Computed values

We ran r2SCAN+rVV10 on a surface Ti atom (bonded to 5 N, and to Ga of the adsorbate; 0.1 Å below the adsorbate-free surface's top heavy atom) beside intact adsorbed GaCl3 on clean TiN(100) (coverage = 0.86/nm2) (remark: partly dissociated, with a bond stretched by over 18%; at best metastable, as a reacted form is lower) and found that its minimum Ti–N bond length is 2.04 Å, its distance from Ti to its farthest bonded N neighbor is 2.12 Å and its r(Ti_surf–Ga_ads) is 2.98 Å.